Calculated properties

Compound & Space group & Case & Method & Result & measured \\
\hline
Ga2InN3 & P-3m1 & - & GGA-PBE & lattice constant a 3.125 angstrom; c lattice constant 7.691 angstrom & - \\
CuPt-ordered Ga2PAs & R3m & - & GGA-PBEsol & lattice constant a 3.922 angstrom; c lattice constant 19.23 angstrom & - \\
cinnabar (HgS) & P3221 & - & GGA-PBEsol & lattice constant a 4.110 angstrom; c lattice constant 9.415 angstrom; ρ 8.413 g/cm3; average nearest-neighbor distance 2.412 angstrom; closest atom–atom distance 2.412 angstrom & a = 4.149, c = 9.495 Å (cinnabar, 298 K, X-ray diffraction), density = 8.17 g/cm³ (red, hexagonal, 298 K) \\
ordered Hf$_{0.5}$Zr$_{0.5}$O$_2$ & P-4m2, #115 & substitutional silicon on the hafnium site (Si$_{Hf}$), 1 out of 4 & GGA-PBE & lattice constant a 3.611 angstrom; c lattice constant 5.094 angstrom; average distance from the dopant site to its 4 nearest neighbors 1.705 angstrom; volumetric strain based on volume per atom -2.774 % & - \\